Task: estimate the PBEsol+D3 result for a sheet of In4AlGa3S6Se2 (remark: doubtful).
Answer: EA 4.12 eV

Task: estimate the r2SCAN+SOC result for the (010) surface plane of monoclinic Hf$_{2}$NbWC$_{4}$ (space group C2/m) (7.9 Å thick film) (remark: doubtful: it includes the strain energy of another functional's geometry).
Answer: E$_{surf}$ 3.24 J/m^2

Task: estimate the vdW-DF2 result for Cr3Si-type V$_{3}$Ni.
Answer: average DOS within approximately ±0.4 eV of the Fermi level 1.372 states/eV per atom

Q: What does r2SCAN+SOC give for Lu substituting for Sc (site 2 of 3) in Sc3HfC2Sb2 (space group P3m1) (1 in 12)?
A: The average DOS within approximately ±0.4 eV of the Fermi level is 0.430 states/eV per atom.

Task: estimate the rev-vdW-DF2 result for the (11-20) surface plane of hexagonal HfTiN$_{2}$ (space group P6$_{3}$/mmc) (7.7 Å thick film) (remark: doubtful: it includes the strain energy of another functional's geometry).
Answer: E$_{surf}$ 2.99 J/m^2

Task: estimate the DFT-LDA result for a neutral Ge vacancy (V$_\text{Ge}$) (site 3 of 9) in monoclinic Ge$_{9}$Si$_{5}$ (space group Cm) (42-atom simulation cell, Si-rich chemical potentials) (remark: doubtful: it includes the strain energy of another functional's geometry).
Answer: ΔE$_{f}$ 3.08 eV

Task: estimate the PET-OMAD-S (machine-learned potential) result for Mg4SiGe3P2As6 (space group P1).
Answer: bulk modulus K 59 GPa

Q: What does MGGAC give for the (11-20) surface plane of trigonal MgCuS$_{2}$ (space group P3m1) (5.7 Å thick film)?
A: The average DOS within approximately ±0.2 eV of the Fermi level is 0.799 states/eV per atom.